Computed values

Bi2GaAl in P4/mmm
functional: DFT (PBEsol)
remark: doubtful
average band velocity magnitude at EF: 8.803 10⁵ m/s

OsMnVHf in F-43m
functional: DFT (PBE)
average band velocity magnitude at EF: 3.747 10⁵ m/s

PtAg3 in Pm-3m
functional: DFT (PBE)
average band velocity magnitude at EF: 8.431 10⁵ m/s
direction-averaged Drude plasma frequency: 6.778 eV
direction-averaged ρλ: 10.62 10⁻¹⁶ Ω m²

bcc silver
functional: DFT (PBEsol)
average band velocity magnitude at EF: 13.77 10⁵ m/s

AgIn in R-3m, +3% biaxial strain in the (0001) plane
functional: DFT (PBEsol)
remark: doubtful
average band velocity magnitude at EF: 11.36 10⁵ m/s
total energy per atom referenced to zero strain: 10.53 meV/atom

ZrCrN2 in P-6m2
functional: r2SCAN+rVV10
remark: doubtful
average band velocity magnitude at EF: 2.738 10⁵ m/s

alpha-cobalt in P6_3/mmc, (0001) plane strained biaxially by -0.8%
functional: DFT (PBEsol)
remark: doubtful
average band velocity magnitude at EF: 3.546 10⁵ m/s

alpha-titanium in P6_3/mmc
functional: r2SCAN meta-GGA
remark: doubtful
average band velocity magnitude at EF: 2.944 10⁵ m/s

CuAl3 in R-3m
functional: DFT (PBE)
remark: doubtful
average band velocity magnitude at EF: 10.17 10⁵ m/s

AlCuNb2 in Pmmm, (001) plane strained biaxially by -0.5%
functional: LAK
remark: doubtful
average band velocity magnitude at EF: 3.891 10⁵ m/s

NiMo2 in Fm-3m
functional: DFT-LDA
remark: doubtful
average band velocity magnitude at EF: 3.614 10⁵ m/s

B2 PdCu in Pm-3m
functional: DFT-LDA
average band velocity magnitude at EF: 3.712 10⁵ m/s

PbSiSb2 in R3m, at p = 4 GPa
functional: DFT-LDA
average band velocity magnitude at EF: 9.246 10⁵ m/s

FeMnTe2 in P-3m1
functional: DFT (PBE)
average band velocity magnitude at EF: 3.602 10⁵ m/s
maximum spin magnetic moment on a single atom: 3.527 μB

Bi (bismuth) in Pm-3m, at p = 10 GPa
functional: DFT (PBEsol)
average band velocity magnitude at EF: 18.64 10⁵ m/s

In2NSb in R3m, +1.5% uniaxial strain along [11-20]
functional: DFT (PBE)
remark: doubtful
average band velocity magnitude at EF: 4.845 10⁵ m/s